{"compound": "CrRh6Sn", "space_group": "P4/mmm", "system": "point defect Ga_Sn, 1 in 4", "method": "DFT-r2SCAN", "density of states within about 0.4 eV of the Fermi level [states/eV per atom]": 0.877, "spin polarisation near the Fermi level [%]": 19.56, "net spin moment of the cell [μB]": 4.071, "largest spin moment on one atom [μB]": 2.350}
{"compound": "La2InBi5", "space_group": "Cmmm", "method": "DFT-HSE06", "density of states within about 0.4 eV of the Fermi level [states/eV per atom]": 0.495}
{"compound": "Zr3Ge", "space_group": "I-4", "system": "point defect Nb_Zr (13-fold site), 4.17% Nb", "method": "DFT-PBEsol", "density of states within about 0.4 eV of the Fermi level [states/eV per atom]": 0.954}
{"compound": "NbVFe2", "space_group": "P4/mmm", "system": "point defect Vac_V^×, 32-atom cell", "method": "DFT-PBEsol", "remark": "doubtful: it relaxed to a cell whose proportions differ from the given one's by over 8%", "density of states within about 0.4 eV of the Fermi level [states/eV per atom]": 1.110, "spin polarisation near the Fermi level [%]": -9.12, "net spin moment of the cell [μB]": 4.284, "largest spin moment on one atom [μB]": 0.355}
{"compound": "NbB2", "space_group": "P-3m1", "system": "point defect W_Nb, 1 in 18", "method": "r2SCAN+SOC", "density of states within about 0.4 eV of the Fermi level [states/eV per atom]": 0.341}
{"compound": "LaPt4Al3", "space_group": "C2/m", "method": "AM05", "density of states within about 0.4 eV of the Fermi level [states/eV per atom]": 0.306}
{"compound": "CoNiCuSi", "space_group": "F-43m", "system": "point defect Ni_Cu^×, 32-atom cell", "method": "DFT-r2SCAN", "density of states within about 0.4 eV of the Fermi level [states/eV per atom]": 0.531, "spin polarisation near the Fermi level [%]": -24.45, "largest spin moment on one atom [μB]": 1.261}
{"compound": "Ti3Ta3Ge4", "space_group": "C2", "system": "As substituting for Ge (site 2 of 3), 1 in 12", "method": "BLYP", "density of states within about 0.4 eV of the Fermi level [states/eV per atom]": 0.413}
{"compound": "SrCa2In2Ge", "space_group": "Cmcm", "method": "optB88-vdW", "density of states within about 0.4 eV of the Fermi level [states/eV per atom]": 0.508}
{"compound": "Fe5Al8", "space_group": "I-43m", "system": "point defect Be_Fe (12-fold site), 1 in 10", "method": "DFT-PBEsol", "density of states within about 0.4 eV of the Fermi level [states/eV per atom]": 0.591, "spin polarisation near the Fermi level [%]": -54.09, "net spin moment of the cell [μB]": 11.87, "largest spin moment on one atom [μB]": 1.696}
{"compound": "ordered Mg0.75Zn0.25La", "space_group": "P4/mmm", "system": "point defect V_La^× (14-fold site), 32-atom cell", "method": "DFT-PBEsol", "density of states within about 0.4 eV of the Fermi level [states/eV per atom]": 1.049}
{"compound": "GdPdCd", "space_group": "P-62m", "method": "DFT-r2SCAN", "density of states within about 0.4 eV of the Fermi level [states/eV per atom]": 0.637, "spin polarisation near the Fermi level [%]": 10.84, "largest spin moment on one atom [μB]": 7.219}